Relaxed structures from a DFT study of CoAl (Pm-3m); in uniaxial strain normal to (100)

They can include metastable forms, forms that only their symmetry keeps from distorting, and reference structures, such as a clean host or a free molecule. Many lattices were held, and may come from another functional.

The crystal (CoAl), relaxed in r2SCAN with its uniaxial tensile strain held at 1.2% and no other strain:
{"group": "P4/mmm", "cell": {"a": 2.82, "c": 2.854}, "sites": [["Al", "1d", 0.5, 0.5, 0.5], ["Co", "1a", 0, 0, 0]]}

The crystal (CoAl), relaxed in r2SCAN with its uniaxial tensile strain held at 3% and no other strain:
{"group": "P4/mmm", "cell": {"a": 2.82, "c": 2.904}, "sites": [["Al", "1d", 0.5, 0.5, 0.5], ["Co", "1a", 0, 0, 0]]}

The crystal (CoAl), relaxed in r2SCAN with its uniaxial tensile strain held at 6% and no other strain:
{"group": "P4/mmm", "cell": {"a": 2.82, "c": 2.989}, "sites": [["Al", "1d", 0.5, 0.5, 0.5], ["Co", "1a", 0, 0, 0]]}

The crystal (CoAl), relaxed in r2SCAN with its uniaxial tensile strain held at 9% and no other strain:
{"group": "P4/mmm", "cell": {"a": 2.82, "c": 3.074}, "sites": [["Al", "1d", 0.5, 0.5, 0.5], ["Co", "1a", 0, 0, 0]]}

The crystal (CoAl), relaxed in r2SCAN with its uniaxial tensile strain held at 12% and no other strain:
{"group": "P4/mmm", "cell": {"a": 2.82, "c": 3.158}, "sites": [["Al", "1d", 0.5, 0.5, 0.5], ["Co", "1a", 0, 0, 0]]}

The crystal (CoAl), relaxed in r2SCAN with its uniaxial tensile strain held at 15% and no other strain:
{"group": "P4/mmm", "cell": {"a": 2.82, "c": 3.243}, "sites": [["Al", "1d", 0.5, 0.5, 0.5], ["Co", "1a", 0, 0, 0]]}

The crystal (CoAl), relaxed in r2SCAN with its uniaxial tensile strain held at 18% and no other strain:
{"group": "P4/mmm", "cell": {"a": 2.82, "c": 3.327}, "sites": [["Al", "1d", 0.5, 0.5, 0.5], ["Co", "1a", 0, 0, 0]]}

The crystal (CoAl), relaxed in r2SCAN with its uniaxial tensile strain held at 21% and no other strain:
{"group": "P4/mmm", "cell": {"a": 2.82, "c": 3.412}, "sites": [["Al", "1d", 0.5, 0.5, 0.5], ["Co", "1a", 0, 0, 0]]}

The crystal (CoAl), relaxed in r2SCAN with its uniaxial tensile strain held at 24% and no other strain:
{"group": "P4/mmm", "cell": {"a": 2.82, "c": 3.497}, "sites": [["Al", "1d", 0.5, 0.5, 0.5], ["Co", "1a", 0, 0, 0]]}

The crystal (CoAl), relaxed in r2SCAN with its uniaxial tensile strain held at 27% and no other strain:
{"group": "P4/mmm", "cell": {"a": 2.82, "c": 3.581}, "sites": [["Al", "1d", 0.5, 0.5, 0.5], ["Co", "1a", 0, 0, 0]]}

The crystal (CoAl), relaxed in r2SCAN with its uniaxial tensile strain held at 30% and no other strain:
{"group": "P4/mmm", "cell": {"a": 2.82, "c": 3.666}, "sites": [["Al", "1d", 0.5, 0.5, 0.5], ["Co", "1a", 0, 0, 0]]}

The crystal (CoAl), relaxed in r2SCAN with its uniaxial tensile strain held at 33% and no other strain:
{"group": "P4/mmm", "cell": {"a": 2.82, "c": 3.75}, "sites": [["Al", "1d", 0.5, 0.5, 0.5], ["Co", "1a", 0, 0, 0]]}

The crystal (CoAl), relaxed in r2SCAN with its uniaxial tensile strain held at 36% and no other strain:
{"group": "P4/mmm", "cell": {"a": 2.82, "c": 3.835}, "sites": [["Al", "1d", 0.5, 0.5, 0.5], ["Co", "1a", 0, 0, 0]]}

The crystal (CoAl), relaxed in r2SCAN with its uniaxial tensile strain held at 39% and no other strain:
{"group": "P4/mmm", "cell": {"a": 2.82, "c": 3.919}, "sites": [["Al", "1d", 0.5, 0.5, 0.5], ["Co", "1a", 0, 0, 0]]}

The crystal (CoAl), relaxed in r2SCAN with its uniaxial tensile strain held at 42% and no other strain:
{"group": "P4/mmm", "cell": {"a": 2.82, "c": 4.004}, "sites": [["Al", "1d", 0.5, 0.5, 0.5], ["Co", "1a", 0, 0, 0]]}

The crystal (CoAl), relaxed in r2SCAN with its uniaxial tensile strain held at 45% and no other strain:
{"group": "P4/mmm", "cell": {"a": 2.82, "c": 4.089}, "sites": [["Al", "1d", 0.5, 0.5, 0.5], ["Co", "1a", 0, 0, 0]]}

The crystal (CoAl), relaxed in r2SCAN with its uniaxial tensile strain held at 48% and no other strain:
{"group": "P4/mmm", "cell": {"a": 2.82, "c": 4.173}, "sites": [["Al", "1d", 0.5, 0.5, 0.5], ["Co", "1a", 0, 0, 0]]}

The crystal (CoAl), relaxed in r2SCAN with its uniaxial tensile strain held at 51% and no other strain:
{"group": "P4/mmm", "cell": {"a": 2.82, "c": 4.258}, "sites": [["Al", "1d", 0.5, 0.5, 0.5], ["Co", "1a", 0, 0, 0]]}

The crystal (CoAl), relaxed in r2SCAN with its uniaxial tensile strain held at 54% and no other strain:
{"group": "P4/mmm", "cell": {"a": 2.82, "c": 4.342}, "sites": [["Al", "1d", 0.5, 0.5, 0.5], ["Co", "1a", 0, 0, 0]]}

The crystal (CoAl), relaxed in r2SCAN with its uniaxial tensile strain held at 57% and no other strain:
{"group": "P4/mmm", "cell": {"a": 2.82, "c": 4.427}, "sites": [["Al", "1d", 0.5, 0.5, 0.5], ["Co", "1a", 0, 0, 0]]}

The crystal (CoAl), relaxed in r2SCAN with its uniaxial tensile strain held at 60% and no other strain:
{"group": "P4/mmm", "cell": {"a": 2.82, "c": 4.512}, "sites": [["Al", "1d", 0.5, 0.5, 0.5], ["Co", "1a", 0, 0, 0]]}

The crystal (CoAl), relaxed in r2SCAN with its uniaxial tensile strain held at 63% and no other strain:
{"group": "P4/mmm", "cell": {"a": 2.82, "c": 4.596}, "sites": [["Al", "1d", 0.5, 0.5, 0.5], ["Co", "1a", 0, 0, 0]]}

The crystal (CoAl), relaxed in r2SCAN with its uniaxial tensile strain held at 66% and no other strain:
{"group": "P4/mmm", "cell": {"a": 2.82, "c": 4.681}, "sites": [["Al", "1d", 0.5, 0.5, 0.5], ["Co", "1a", 0, 0, 0]]}

The crystal (CoAl), relaxed in r2SCAN with its uniaxial tensile strain held at 69% and no other strain:
{"group": "P4/mmm", "cell": {"a": 2.82, "c": 4.765}, "sites": [["Al", "1d", 0.5, 0.5, 0.5], ["Co", "1a", 0, 0, 0]]}

The crystal (CoAl), relaxed in PBEsol with its uniaxial tensile strain held at 1.2% and no other strain:
{"group": "P4/mmm", "cell": {"a": 2.824, "c": 2.858}, "sites": [["Al", "1d", 0.5, 0.5, 0.5], ["Co", "1a", 0, 0, 0]]}

The crystal (CoAl), relaxed in PBEsol with its uniaxial tensile strain held at 3% and no other strain:
{"group": "P4/mmm", "cell": {"a": 2.824, "c": 2.909}, "sites": [["Al", "1d", 0.5, 0.5, 0.5], ["Co", "1a", 0, 0, 0]]}

The crystal (CoAl), relaxed in PBEsol with its uniaxial tensile strain held at 6% and no other strain:
{"group": "P4/mmm", "cell": {"a": 2.824, "c": 2.994}, "sites": [["Al", "1d", 0.5, 0.5, 0.5], ["Co", "1a", 0, 0, 0]]}

The crystal (CoAl), relaxed in PBEsol with its uniaxial tensile strain held at 9% and no other strain:
{"group": "P4/mmm", "cell": {"a": 2.824, "c": 3.078}, "sites": [["Al", "1d", 0.5, 0.5, 0.5], ["Co", "1a", 0, 0, 0]]}

The crystal (CoAl), relaxed in PBEsol with its uniaxial tensile strain held at 12% and no other strain:
{"group": "P4/mmm", "cell": {"a": 2.824, "c": 3.163}, "sites": [["Al", "1d", 0.5, 0.5, 0.5], ["Co", "1a", 0, 0, 0]]}

The crystal (CoAl), relaxed in PBEsol with its uniaxial tensile strain held at 15% and no other strain:
{"group": "P4/mmm", "cell": {"a": 2.824, "c": 3.248}, "sites": [["Al", "1d", 0.5, 0.5, 0.5], ["Co", "1a", 0, 0, 0]]}

The crystal (CoAl), relaxed in PBEsol with its uniaxial tensile strain held at 18% and no other strain:
{"group": "P4/mmm", "cell": {"a": 2.824, "c": 3.332}, "sites": [["Al", "1d", 0.5, 0.5, 0.5], ["Co", "1a", 0, 0, 0]]}

The crystal (CoAl), relaxed in PBEsol with its uniaxial tensile strain held at 21% and no other strain:
{"group": "P4/mmm", "cell": {"a": 2.824, "c": 3.417}, "sites": [["Al", "1d", 0.5, 0.5, 0.5], ["Co", "1a", 0, 0, 0]]}

The crystal (CoAl), relaxed in PBEsol with its uniaxial tensile strain held at 24% and no other strain:
{"group": "P4/mmm", "cell": {"a": 2.824, "c": 3.502}, "sites": [["Al", "1d", 0.5, 0.5, 0.5], ["Co", "1a", 0, 0, 0]]}

The crystal (CoAl), relaxed in PBEsol with its uniaxial tensile strain held at 27% and no other strain:
{"group": "P4/mmm", "cell": {"a": 2.824, "c": 3.587}, "sites": [["Al", "1d", 0.5, 0.5, 0.5], ["Co", "1a", 0, 0, 0]]}

The crystal (CoAl), relaxed in PBEsol with its uniaxial tensile strain held at 30% and no other strain:
{"group": "P4/mmm", "cell": {"a": 2.824, "c": 3.671}, "sites": [["Al", "1d", 0.5, 0.5, 0.5], ["Co", "1a", 0, 0, 0]]}

The crystal (CoAl), relaxed in PBEsol with its uniaxial tensile strain held at 33% and no other strain:
{"group": "P4/mmm", "cell": {"a": 2.824, "c": 3.756}, "sites": [["Al", "1d", 0.5, 0.5, 0.5], ["Co", "1a", 0, 0, 0]]}

The crystal (CoAl), relaxed in PBEsol with its uniaxial tensile strain held at 36% and no other strain:
{"group": "P4/mmm", "cell": {"a": 2.824, "c": 3.841}, "sites": [["Al", "1d", 0.5, 0.5, 0.5], ["Co", "1a", 0, 0, 0]]}

The crystal (CoAl), relaxed in PBEsol with its uniaxial tensile strain held at 39% and no other strain:
{"group": "P4/mmm", "cell": {"a": 2.824, "c": 3.925}, "sites": [["Al", "1d", 0.5, 0.5, 0.5], ["Co", "1a", 0, 0, 0]]}

The crystal (CoAl), relaxed in PBEsol with its uniaxial tensile strain held at 42% and no other strain:
{"group": "P4/mmm", "cell": {"a": 2.824, "c": 4.01}, "sites": [["Al", "1d", 0.5, 0.5, 0.5], ["Co", "1a", 0, 0, 0]]}

The crystal (CoAl), relaxed in PBEsol with its uniaxial tensile strain held at 45% and no other strain:
{"group": "P4/mmm", "cell": {"a": 2.824, "c": 4.095}, "sites": [["Al", "1d", 0.5, 0.5, 0.5], ["Co", "1a", 0, 0, 0]]}

The crystal (CoAl), relaxed in PBEsol with its uniaxial tensile strain held at 48% and no other strain:
{"group": "P4/mmm", "cell": {"a": 2.824, "c": 4.18}, "sites": [["Al", "1d", 0.5, 0.5, 0.5], ["Co", "1a", 0, 0, 0]]}

The crystal (CoAl), relaxed in PBEsol with its uniaxial tensile strain held at 51% and no other strain:
{"group": "P4/mmm", "cell": {"a": 2.824, "c": 4.264}, "sites": [["Al", "1d", 0.5, 0.5, 0.5], ["Co", "1a", 0, 0, 0]]}

The crystal (CoAl), relaxed in PBEsol with its uniaxial tensile strain held at 54% and no other strain:
{"group": "P4/mmm", "cell": {"a": 2.824, "c": 4.349}, "sites": [["Al", "1d", 0.5, 0.5, 0.5], ["Co", "1a", 0, 0, 0]]}

The crystal (CoAl), relaxed in PBEsol with its uniaxial tensile strain held at 57% and no other strain:
{"group": "P4/mmm", "cell": {"a": 2.824, "c": 4.434}, "sites": [["Al", "1d", 0.5, 0.5, 0.5], ["Co", "1a", 0, 0, 0]]}

The crystal (CoAl), relaxed in PBEsol with its uniaxial tensile strain held at 60% and no other strain:
{"group": "P4/mmm", "cell": {"a": 2.824, "c": 4.519}, "sites": [["Al", "1d", 0.5, 0.5, 0.5], ["Co", "1a", 0, 0, 0]]}

The crystal (CoAl), relaxed in PBEsol with its uniaxial tensile strain held at 63% and no other strain:
{"group": "P4/mmm", "cell": {"a": 2.824, "c": 4.603}, "sites": [["Al", "1d", 0.5, 0.5, 0.5], ["Co", "1a", 0, 0, 0]]}

The crystal (CoAl), relaxed in PBEsol with its uniaxial tensile strain held at 66% and no other strain:
{"group": "P4/mmm", "cell": {"a": 2.824, "c": 4.688}, "sites": [["Al", "1d", 0.5, 0.5, 0.5], ["Co", "1a", 0, 0, 0]]}

The crystal (CoAl), relaxed in RPBE with its uniaxial tensile strain held at 1.2% and no other strain:
{"group": "P4/mmm", "cell": {"a": 2.873, "c": 2.908}, "sites": [["Al", "1d", 0.5, 0.5, 0.5], ["Co", "1a", 0, 0, 0]]}

The crystal (CoAl), relaxed in RPBE with its uniaxial tensile strain held at 3% and no other strain:
{"group": "P4/mmm", "cell": {"a": 2.873, "c": 2.959}, "sites": [["Al", "1d", 0.5, 0.5, 0.5], ["Co", "1a", 0, 0, 0]]}

The crystal (CoAl), relaxed in RPBE with its uniaxial tensile strain held at 6% and no other strain:
{"group": "P4/mmm", "cell": {"a": 2.873, "c": 3.046}, "sites": [["Al", "1d", 0.5, 0.5, 0.5], ["Co", "1a", 0, 0, 0]]}

The crystal (CoAl), relaxed in RPBE with its uniaxial tensile strain held at 9% and no other strain:
{"group": "P4/mmm", "cell": {"a": 2.873, "c": 3.132}, "sites": [["Al", "1d", 0.5, 0.5, 0.5], ["Co", "1a", 0, 0, 0]]}

The crystal (CoAl), relaxed in RPBE with its uniaxial tensile strain held at 12% and no other strain:
{"group": "P4/mmm", "cell": {"a": 2.873, "c": 3.218}, "sites": [["Al", "1d", 0.5, 0.5, 0.5], ["Co", "1a", 0, 0, 0]]}

The crystal (CoAl), relaxed in RPBE with its uniaxial tensile strain held at 15% and no other strain:
{"group": "P4/mmm", "cell": {"a": 2.873, "c": 3.304}, "sites": [["Al", "1d", 0.5, 0.5, 0.5], ["Co", "1a", 0, 0, 0]]}

The crystal (CoAl), relaxed in RPBE with its uniaxial tensile strain held at 18% and no other strain:
{"group": "P4/mmm", "cell": {"a": 2.873, "c": 3.39}, "sites": [["Al", "1d", 0.5, 0.5, 0.5], ["Co", "1a", 0, 0, 0]]}

The crystal (CoAl), relaxed in RPBE with its uniaxial tensile strain held at 21% and no other strain:
{"group": "P4/mmm", "cell": {"a": 2.873, "c": 3.477}, "sites": [["Al", "1d", 0.5, 0.5, 0.5], ["Co", "1a", 0, 0, 0]]}

The crystal (CoAl), relaxed in RPBE with its uniaxial tensile strain held at 24% and no other strain:
{"group": "P4/mmm", "cell": {"a": 2.873, "c": 3.563}, "sites": [["Al", "1d", 0.5, 0.5, 0.5], ["Co", "1a", 0, 0, 0]]}

The crystal (CoAl), relaxed in RPBE with its uniaxial tensile strain held at 27% and no other strain:
{"group": "P4/mmm", "cell": {"a": 2.873, "c": 3.649}, "sites": [["Al", "1d", 0.5, 0.5, 0.5], ["Co", "1a", 0, 0, 0]]}

The crystal (CoAl), relaxed in RPBE with its uniaxial tensile strain held at 30% and no other strain:
{"group": "P4/mmm", "cell": {"a": 2.873, "c": 3.735}, "sites": [["Al", "1d", 0.5, 0.5, 0.5], ["Co", "1a", 0, 0, 0]]}

The crystal (CoAl), relaxed in RPBE with its uniaxial tensile strain held at 33% and no other strain:
{"group": "P4/mmm", "cell": {"a": 2.873, "c": 3.821}, "sites": [["Al", "1d", 0.5, 0.5, 0.5], ["Co", "1a", 0, 0, 0]]}

The crystal (CoAl), relaxed in RPBE with its uniaxial tensile strain held at 36% and no other strain:
{"group": "P4/mmm", "cell": {"a": 2.873, "c": 3.907}, "sites": [["Al", "1d", 0.5, 0.5, 0.5], ["Co", "1a", 0, 0, 0]]}

The crystal (CoAl), relaxed in RPBE with its uniaxial tensile strain held at 39% and no other strain:
{"group": "P4/mmm", "cell": {"a": 2.873, "c": 3.994}, "sites": [["Al", "1d", 0.5, 0.5, 0.5], ["Co", "1a", 0, 0, 0]]}

The crystal (CoAl), relaxed in RPBE with its uniaxial tensile strain held at 42% and no other strain:
{"group": "P4/mmm", "cell": {"a": 2.873, "c": 4.08}, "sites": [["Al", "1d", 0.5, 0.5, 0.5], ["Co", "1a", 0, 0, 0]]}

The crystal (CoAl), relaxed in RPBE with its uniaxial tensile strain held at 45% and no other strain:
{"group": "P4/mmm", "cell": {"a": 2.873, "c": 4.166}, "sites": [["Al", "1d", 0.5, 0.5, 0.5], ["Co", "1a", 0, 0, 0]]}

The crystal (CoAl), relaxed in RPBE with its uniaxial tensile strain held at 48% and no other strain:
{"group": "P4/mmm", "cell": {"a": 2.873, "c": 4.252}, "sites": [["Al", "1d", 0.5, 0.5, 0.5], ["Co", "1a", 0, 0, 0]]}

The crystal (CoAl), relaxed in RPBE with its uniaxial tensile strain held at 51% and no other strain:
{"group": "P4/mmm", "cell": {"a": 2.873, "c": 4.338}, "sites": [["Al", "1d", 0.5, 0.5, 0.5], ["Co", "1a", 0, 0, 0]]}

The crystal (CoAl), relaxed in RPBE with its uniaxial tensile strain held at 54% and no other strain:
{"group": "P4/mmm", "cell": {"a": 2.873, "c": 4.425}, "sites": [["Al", "1d", 0.5, 0.5, 0.5], ["Co", "1a", 0, 0, 0]]}

The crystal (CoAl), relaxed in RPBE with its uniaxial tensile strain held at 57% and no other strain:
{"group": "P4/mmm", "cell": {"a": 2.873, "c": 4.511}, "sites": [["Al", "1d", 0.5, 0.5, 0.5], ["Co", "1a", 0, 0, 0]]}

The crystal (CoAl), relaxed in RPBE with its uniaxial tensile strain held at 60% and no other strain:
{"group": "P4/mmm", "cell": {"a": 2.873, "c": 4.597}, "sites": [["Al", "1d", 0.5, 0.5, 0.5], ["Co", "1a", 0, 0, 0]]}

The crystal (CoAl), relaxed in RPBE with its uniaxial tensile strain held at 63% and no other strain:
{"group": "P4/mmm", "cell": {"a": 2.873, "c": 4.683}, "sites": [["Al", "1d", 0.5, 0.5, 0.5], ["Co", "1a", 0, 0, 0]]}

The crystal (CoAl), relaxed in RPBE with its uniaxial tensile strain held at 66% and no other strain:
{"group": "P4/mmm", "cell": {"a": 2.873, "c": 4.769}, "sites": [["Al", "1d", 0.5, 0.5, 0.5], ["Co", "1a", 0, 0, 0]]}
